Calculated properties

mBEEF predicts that H_O in α-Ga2O3 (1 out of 24) (remark: doubtful: it includes the strain energy of another functional's geometry) has an energy of substitution of 6.03 eV.
AM05 predicts that V_Zn^0 (site 2 of 2) in a sheet of Zn2In2S5 (calculated in a cell of 36 atoms) (remark: doubtful: the moment doesn't fit the electron count, so bands are partly filled on this k-mesh) has a total spin magnetic moment of the cell of 1.378 μ_B and a max. atomic spin moment ms of 0.528 μ_B.
HSE03 gives the (11-20) surface of LaAuSn (space group P63mc) (7.1 Å film) a density of states N(E) averaged over approximately EF ± 0.2 eV of 0.588 states/eV per atom.
DFT-HSE06 predicts that Ir_Ga^0 (12-fold site) in ZrIrGa5 (space group P4/mmm) (calculated in a cell of 28 atoms) has a density of states N(E) averaged over approximately EF ± 0.4 eV of 0.235 states/eV per atom.
DFT-PBEsol predicts that a neutral N vacancy (site 2 of 3) in In3Al2N3As2 (space group Cm) (30-atom cell) has a density of states N(E) averaged over approximately EF ± 0.4 eV of 0.204 states/eV per atom.
DFT-r2SCAN predicts that BaSrMn2F12 (space group R-3m) has a C44 of 23.87 GPa, a highest Γ-point phonon frequency of the simulation cell of 626.1 cm-1, a max. atomic spin moment ms of 2.564 μ_B, a M_orb for the most magnetic atomic species of -0.017 μ_B, a mixing energy relative to SrMnF6 and BaMnF6 in the R-3m structure of 0.628 meV per atom and a ν_VRH of 0.305.
DFT (LDA) predicts that Pb_Sn in SnZrNb2S8 (space group P3m1) (1 out of 4) (remark: doubtful: it includes the strain energy of another functional's geometry) has an energy of substitution of 1.58 eV.
DFT-HSE06 gives the (100) surface of ZrTiAs (space group I4/mmm) (d_slab = 5.6 Å) a calculated energy gap of 0.00 eV.
optPBE-vdW gives Mg9Si5 (space group P63/m) (remark: doubtful: it includes the strain energy of another functional's geometry) a formation energy from the elements of -0.14 eV atom⁻¹.
N12 gives CaAu6Ge2 (space group P4/mmm) a density of states N(E) averaged over approximately EF ± 0.4 eV of 0.316 states/eV per atom.
DFT-HSE06 gives Pb substituting for In (site 4 of 4) in In4Ga4As7Sb (space group Pm) (1 in 8) a calculated electronic gap between occupied and empty levels of 0.000 eV.
BEEF-vdW predicts that the (010) surface of IrSi (space group P2_1/c) (d_slab = 6.8 Å) has a calculated energy gap of 0.00 eV.
DFT-HSE06 predicts that a neutral Ca vacancy in CaAgBi (space group Cmc21) (24-atom cell, from the pure elements) (remark: doubtful: it includes the strain energy of another functional's geometry) has an E_f of 2.80 eV.
PET-OMat-S (machine-learned potential) gives the (110) surface of Ti2VSn (space group P4/mmm) (d_slab = 4.7 Å) a surface energy per unit area of 1.38 J/m².
DFT-PBEsol predicts that Fe3RuP4 (space group C2) has a Ru–neighbour distance averaged over the 6 closest atoms of 2.346 Å and a Fe–neighbour distance averaged over the 6 closest atoms of 2.296 Å.
HISS gives a (100) film of SrMg2Ir2 (about 11 Å thick (on the ordered crystal's own axes), with Co for the outermost Ir) (remark: doubtful: this k-mesh is coarse for a metal) an E_vac − EF of 3.36 eV.